compound	space group	case	functional	ΔE_f [eV/atom]	lab value
Sr3Al2Hf2SiO12	I41/acd	-	DFT-HSE06	-3.3	-
ThCo3Si2	P6/mmm	-	DFT-r2SCAN	-0.5	-
C12Ca3N8SrZr16	No. 166	-	DFT-r2SCAN	-1.3	-
HfTa2O7	C2/c	-	DFT-r2SCAN	-3.3	-
GaO56P16Tl31	No. 143	no spin	DFT-r2SCAN	-1.8	-
BaLuHO2	P4/mmm	-	DFT-r2SCAN	-2.6	-
Co5Ge	P-62m	-	DFT-r2SCAN	0.0	-
CMo3Pt3	No. 12	-	DFT-r2SCAN	-0.2	-
SSe8	No. 5	-	r²SCAN+rVV10	0.0	-
CaLaO7SbSn	No. 74	-	DFT-r2SCAN	-2.6	-
NaLiZn2As2	I-42d	-	DFT-r2SCAN	-0.5	-
SiTh	No. 62	-	r²SCAN+rVV10	-0.7	formation enthalpy -126 kJ/mol (298 K)
Al8As16GaIn7	No. 81	-	DFT-r2SCAN	-0.5	-
Ag5AuSc2Sb4S12	P-1	-	r²SCAN+rVV10	-0.6	-
CdF6Sn	No. 86	-	r²SCAN+rVV10	-2.7	-
MnNi3O4	No. 221	-	r²SCAN+U	-1.4	-
GaKO2	No. 61	-	DFT-HSE06	-1.9	-
Bi8Ge3O18	No. 9	-	DFT-r2SCAN	-1.5	-
Mg17O32V6	No. 166	-	DFT-HSE06	-2.7	-
AlO6ScV2	No. 146	-	DFT-HSE06	-3.1	-
CaHf4O9	No. 2	-	DFT-r2SCAN	-3.8	-
Ac2GaN2	No. 63	-	DFT-r2SCAN	-1.1	-
Au5Zn	C2/m	-	DFT-r2SCAN	-0.1	-
SSeV	No. 216	-	DFT-r2SCAN	-0.9	-